{"formula": "cuprous nitrate", "sg": "R-3c", "xc": "DFT (PBEsol)", "stiffness matrix element C13 [GPa]": 59.29, "stiffness matrix element C33 [GPa]": 102.5, "stiffness matrix element C44 [GPa]": 18.35, "ν (Hill average)": 0.374, "isotropic aggregate V_P [km s⁻¹]": 5.250, "shear sound speed (polycrystalline) [km s⁻¹]": 2.356}